| compound | symmetry | functional | result |
|---|---|---|---|
| La₂Pd₃PtP₄ | P4̄m2 | DFT-r2SCAN | volume 18 Å3/atom |
| Ba₂PdSb₂ | C2/m | r2SCAN+rVV10 | imaginary part of the interband dielectric function at 3 eV 7.9; imaginary part of the interband dielectric function at 5 eV 6.5 |
| Ni6RhCu | Fmmm | DFT-r2SCAN | 3d orbital population per Ni atom (occupied states) 8.8; DOS-weighted average of E − EF over occupied Ni 3d states -2.23 eV; 4d orbital population per Rh atom (occupied states) 8.4; DOS-weighted average of E − EF over occupied Rh 4d states -3.14 eV; 3d orbital population per Cu atom (occupied states) 9.7; DOS-weighted average of E − EF over occupied Cu 3d states -3.04 eV |
| Mg12AuIn3 | P4/mmm | DFT-r2SCAN | wavelength of the reflectance dip 480 nm; reflectance at the dip 79 % |
| RhPt2Au | R-3m | DFT-r2SCAN | mean Rh spin moment together with the spin it induces in its surroundings 1.22 μ_B; mean Pt spin moment together with the spin it induces in its surroundings 0.36 μ_B |
| Ag2Mn(BO3)2 | R-3 | r2SCAN+U | net spin moment 0.0 μB per atom |
| ScInO | R3̄m | DFT-r2SCAN | crystallographic density Dx 5.52 g/cm3 |
| CaAs₂O₆ | P3̄1m | DFT-r2SCAN | conduction-band density-of-states effective mass 0.49 m_0; effective density of states for electrons at T = 300 K 8.6e+18 per cm³; gap to the next-higher conduction band 1.64 eV; effective mass of holes 5.9 m_0; hole density-of-states effective mass 18 m_0; Nv at 300 K 1.9e+21 per cm³ |
| NbVWRu | F-43m | DFT-r2SCAN | niobium 4d density of states at the Fermi energy per eV per niobium atom 0.29; vanadium 3d density of states at the Fermi energy per eV per vanadium atom 0.54; tungsten 5d density of states at the Fermi energy per eV per tungsten atom 0.19; ruthenium 4d density of states at the Fermi energy per eV per ruthenium atom 0.31 |
| Sr₂CuAu₆Sn | C2/m | DFT-r2SCAN | magnitude of the Cu quadrupole coupling constant 20.2 MHz; highest-frequency Cu NQR line 10.2 MHz; electric field gradient (EFG) Vzz at tin nuclei -7.84 ×10²¹ V/m²; EFG asymmetry parameter η at the Sn site 0.66 |
| Na2SrCeTe4 | P2/m | r2SCAN+rVV10 | mean atoms-in-molecules (AIM) charge on Na 0.85 e; mean atoms-in-molecules (AIM) charge on Sr 1.46 e; mean atoms-in-molecules (AIM) charge on Ce 1.72 e; mean atoms-in-molecules (AIM) charge on Te -1.22 e |
| TiW₃ | P4/mmm | DFT-r2SCAN | Ti–W nearest-neighbor distance 2.74 Å; nearest-neighbour W–W distance 2.74 Å |
| Sc₂Cu₄Ga₃ | Cmce | DFT-r2SCAN | Cu–Ga nearest-neighbor distance 2.44 Å; Sc–Cu nearest-neighbor distance 2.84 Å |
| Nb2Pd5Pt5 | C2/m | DFT-r2SCAN | reflectivity for light of wavelength 450 nm 65 %; reflectivity for light of wavelength 550 nm 63 %; reflectivity for light of wavelength 633 nm 63 %; reflectivity for light of wavelength 650 nm 63 % |
| BiFe₂GaO₆ | C2/c | r2SCAN+U | spacing between the uppermost valence band and the next one of like spin 0.18 eV |
| MgPdIn₂ | Cmcm | DFT-r2SCAN | bandwidth of hyperbolic dispersion 0.00 eV; avg. Im ε_inter for λ from 800 to 2500 nm 34 |